Simulation summary

According to rev-vdW-DF2, the reaction AlH2F* → AlHF* + H* on Al/Ir-terminated IrAl(110) (remark: this method missed its lab check) has an apparent activation barrier, referenced to the gas-phase reactant of -3.42 eV. At the RPBE//rev-vdW-DF2 level, Cl atom transfer from adsorbed SiH2Cl2 to the Si-terminated (112) surface of tetragonal WSi2, leaving SiH2Cl* shows an apparent activation barrier, referenced to the gas-phase reactant of 0.78 eV. According to r²SCAN+rVV10//rev-vdW-DF2, MoOCl4* dissociation to MoCl4* + O* at the (111) surface of molybdenum (remark: the same calculation in rev-vdW-DF2 missed its lab check; it probably has a faster way to split; only an estimate, as no saddle converged; a reactant or product has no intact minimum) has an apparent activation barrier, referenced to the gas-phase reactant of -6.86 eV. According to rev-vdW-DF2, the reaction C6H6* → cyclo[CCHCHCHCHCH]* + H* on Si-terminated C54-TiSi2(111) precovered with 18.4 Si per nm² (slab area 1.36 × 10⁻¹⁴ cm² per cell) (remark: this method missed its lab check on clean surfaces' barriers; the surface itself rearranges; the layer rearranges into a lower form than its reference; the layer is metastable; only an estimate, as no saddle converged) has an apparent activation barrier, referenced to the gas-phase reactant of -0.07 eV. According to rev-vdW-DF2, the decomposition of adsorbed SiH3OC(CH3)(CHC(CH3)(O)) to adsorbed acetylacetonate and adsorbed SiH3 on the silicon-terminated (011) surface of IrSi (indexed with b < a < c) (acac: acetylacetonate) (remark: this method missed its lab check; the path may rise further; it probably has a faster way to split; only an estimate, as no saddle converged; further bonds break past the saddle) has an apparent activation barrier, referenced to the gas-phase reactant of -0.76 eV. According to r²SCAN+rVV10//rev-vdW-DF2, dissociation of H from adsorbed SiH3OC(CH3)(CHC(CH3)(O)), leaving SiH2OC(CH3)(CHC(CH3)(O))* with H* also adsorbed, on the Si-terminated (111) facet of CoSi2 (remark: the same calculation in rev-vdW-DF2 missed its lab check; the saddle is mainly another motion than the bond's breaking) has an apparent activation barrier, referenced to the gas-phase reactant of -1.23 eV. According to rev-vdW-DF2, the reaction ZnCl2* → ZnCl* + Cl* on Rh(111) precovered with 11.9 Zn per nm² (1.01 nm² cell) (remark: this method missed its lab check on clean surfaces' barriers; the surface itself rearranges) has an apparent activation barrier, referenced to the gas-phase reactant of -2.88 eV. At the RPBE//rev-vdW-DF2 level, the reaction Mo(CO)6* → Mo(CO)5* + CO* on Si-terminated Mo3Si(110) shows an apparent activation barrier, referenced to the gas-phase reactant of 2.02 eV. At the rev-vdW-DF2 level, the formation of Cl* and H* from HCl* on Si-terminated tetragonal MoSi2(112) precovered with 9.7 × 10¹⁴ N atoms/cm² (slab area 1.24 × 10⁻¹⁴ cm² per cell) (remark: this method missed its lab check on clean surfaces' barriers; the layer has a lower arrangement that the search missed; the barrier may be too high, as the path starts above the reactants' lowest state; the surface itself rearranges; may include a further rebuilding of the surface) shows an apparent activation barrier, referenced to the gas-phase reactant of 0.16 eV and a transition-state destabilization relative to the clean surface, both energies referenced to the gas (positive = less stable) of 0.22 eV. According to optB88-vdW//rev-vdW-DF2, the reaction Ni(iPr-amd)2* → Ni(CH3CH(CH2)NC(CH3)NCH(CH3)CH3)(iPr-amd)* + H* on Al/Ni-terminated NiAl(110) precovered with 2.4 CH3 per nm² (1.64 nm² cell, iPr-amd: N,N'-diisopropylacetamidinate) (remark: the same calculation in rev-vdW-DF2 missed its lab check on clean surfaces' barriers; any barrier to entering the layer is left out) has an apparent activation barrier, referenced to the gas-phase reactant of -0.59 eV. At the RPBE//rev-vdW-DF2 level, the fragmentation of adsorbed SiCl3CH3 into CH3 and SiCl3 adspecies on Si-terminated TaSi2(10-12) shows an apparent activation barrier, referenced to the gas-phase reactant of 2.16 eV. According to RPBE//rev-vdW-DF2, the dissociation of adsorbed HI into H and I adatoms on Si-terminated PtSi(011) (lattice constants b < a < c) (remark: the saddle is mainly another motion than the bond's breaking) has an apparent activation barrier, referenced to the gas-phase reactant of 0.19 eV.